Calculated properties

In2O3 in the amorphous phase, O atom (bonded to 4 In; 2.80 Å from the defect) at an O vacancy with one H 2.1 Å away (charge -1; as H on metal; the missing O was bonded to 3 In; the metals nearest to the vacant site are In at 1.6 Å, In at 1.8 Å, In at 2.1 Å, In at 3.6 Å and In at 3.8 Å)
functional: HSE06 on r2SCAN geometries
remark: such values missed their lab check; a learned potential made the glass; it may ionize in a larger cell; metals trap two of the electrons, and in HSE06 such forms are almost never as stable as charge +1
quadrupole coupling C_Q of ¹⁷O: 2.41 MHz

Ga2O3 in the amorphous phase, O atom (bonded to 3 Ga; 2.86 Å from the defect) at an O vacancy holding one H (charge -1; as H on metal; the missing O was bonded to 3 Ga; nearest metals Ga at 1.4 Å, Ga at 1.5 Å, Ga at 2.6 Å, Ga at 2.8 Å and Ga at 3.4 Å)
functional: LAK on r2SCAN geometries
remark: such values missed their lab check; a learned potential made the glass; the structure isn't a minimum in HSE06; metals trap two of the electrons
quadrupole coupling C_Q of ¹⁷O: 3.97 MHz

amorphous Ga-Zn oxide (Ga:Zn = 2:1), O atom (bonded to 2 Ga and 1 Zn at 1.81 to 1.97 Å), defect-free, quenched sample 7
functional: HSE06 on r2SCAN geometries
remark: such values missed their lab check; a learned potential made the glass
quadrupole coupling C_Q of ¹⁷O: 5.98 MHz

a-GaZnO (Ga:Zn = 5:1), O atom (bonded to 4 Ga; 3.01 Å from the defect) at an O vacancy (charge 0; the missing O was bonded to 3 Ga; nearest metals Ga at 1.6 Å, Ga at 1.7 Å, Ga at 2.1 Å, Zn at 2.8 Å and Ga at 3.0 Å)
functional: LAK on r2SCAN geometries
remark: such values missed their lab check; a learned potential made the glass
quadrupole coupling C_Q of ¹⁷O: -1.86 MHz

amorphous In-Ga-Zn-O (In:Ga:Zn = 2:3:1), O atom (bonded to 3 Ga at 1.86 to 1.89 Å), defect-free, melt-quenched sample 5
functional: HSE06 on r2SCAN geometries
remark: such values missed their lab check; a learned potential made the glass
quadrupole coupling C_Q of ¹⁷O: 4.65 MHz

a-InGaO (In:Ga = 1:1), O atom (bonded to 3 In and 1 Ga at 2.09 to 2.26 Å), defect-free, melt-quenched sample 6
functional: HSE06 on r2SCAN geometries
remark: such values missed their lab check; a learned potential made the glass; the sign means little, as η is near 1
quadrupole coupling C_Q of ¹⁷O: 2.20 MHz

amorphous In-Ga-Zn-O (In:Ga:Zn = 10:1:1), O atom (bonded to 3 In at 2.08 to 2.22 Å), defect-free, melt-quenched sample 6
functional: HSE06 on r2SCAN geometries
remark: such values missed their lab check; a learned potential made the glass
quadrupole coupling C_Q of ¹⁷O: 4.46 MHz

amorphous In-Ga-Zn-O (In:Ga:Zn = 2:1:3), O atom (bonded to 2 In and 1 Ga; 3.17 Å from the defect) at an O vacancy holding one H (charge -1; as H on metal; the missing O was bonded to 2 In, 1 Ga and 1 Zn; nearest metals In at 1.8 Å, In at 2.2 Å, Ga at 2.4 Å, Zn at 2.8 Å and Zn at 3.4 Å)
functional: HSE06 on r2SCAN geometries
remark: such values missed their lab check; a learned potential made the glass; it may ionize in a larger cell; metals trap two of the electrons, and in HSE06 such forms are almost never as stable as charge +1; includes a lasting rearrangement of the glass
quadrupole coupling C_Q of ¹⁷O: 5.31 MHz

a-InGaO (In:Ga = 3:1), O atom (of a hydroxyl; neighbours Ga at 2.00 Å (which has 6 O), In at 2.14 Å (6 O); H at 0.979 Å; 0.98 Å from the defect) at interstitial H (charge +1; as a hydroxyl; nearest metals Ga at 2.5 Å, In at 2.5 Å, Ga at 2.7 Å, In at 2.7 Å and Ga at 3.0 Å)
functional: LAK on r2SCAN geometries
remark: such values missed their lab check; a learned potential made the glass; includes a lasting rearrangement of the glass; the sign means little, as η is near 1
quadrupole coupling C_Q of ¹⁷O: 5.51 MHz
field-gradient asymmetry η: 0.93

a-GaZnO (Ga:Zn = 1:5), O atom (bonded to 4 Zn; 3.84 Å from the defect) at an O vacancy (charge +2; the missing O was bonded to 4 Zn; nearest metals Zn at 2.3 Å, Zn at 2.4 Å, Zn at 2.6 Å, Zn at 3.3 Å and Zn at 3.4 Å)
functional: DFT-r2SCAN
remark: such values missed their lab check; a learned potential made the glass
quadrupole coupling C_Q of ¹⁷O: -1.68 MHz
field-gradient asymmetry η: 0.58

amorphous In-Ga oxide (In:Ga = 2:1), O atom (bonded to 3 In; 3.38 Å from the defect) at interstitial H (charge -1; as H on metal; nearest metals Ga at 1.6 Å, In at 2.3 Å, In at 2.9 Å, In at 3.5 Å and In at 3.6 Å)
functional: DFT-r2SCAN
remark: such values missed their lab check; a learned potential made the glass; usually not the lowest form at this charge; includes a lasting rearrangement of the glass
quadrupole coupling C_Q of ¹⁷O: 3.76 MHz
field-gradient asymmetry η: 0.60

amorphous In-Ga oxide (In:Ga = 1:5), O atom (bonded to 1 In and 2 Ga; 3.45 Å from the defect) at an O vacancy (charge +2; the missing O was bonded to 3 Ga; nearest metals Ga at 2.1 Å, Ga at 2.5 Å, Ga at 2.8 Å, Ga at 3.1 Å and Ga at 3.2 Å)
functional: HSE06 on r2SCAN geometries
remark: such values missed their lab check; a learned potential made the glass; the sign means little, as η is near 1
quadrupole coupling C_Q of ¹⁷O: 5.55 MHz